Task: estimate the revTPSS result for Cr2Pd9Sb (space group P4/mmm).
Answer: average DOS within approximately ±0.4 eV of the Fermi level 0.963 states/eV per atom, DOS spin polarization near E_F 45.24 % and largest on-site spin moment 3.115 Bohr magnetons